First-principles data

δ-Al$_3$Ni$_2$, Pt dopant on an Al site (6-fold site), 1 in 18 | r²SCAN+SOC | substitution energy: 1.4 eV
ordered GeS$_{1.5}$Se$_{0.5}$ (No. 8), Te dopant on a Se site, 1 in 6 | MACE-MPA-0 (machine-learned potential) (remark: doubtful: it includes the strain energy of another functional's geometry) | substitution energy: 0.4 eV
ordered Sr$_{0.5}$Ca$_{0.5}$Si$_2$ (No. 119), Mg dopant on a Ca site, 1 in 5 | DFT-r2SCAN | substitution energy: 2.2 eV
caesium silver bismuth bromide (No. 139), I dopant on a Br site, 1 in 18 | DFT-PBEsol | substitution energy: 0.4 eV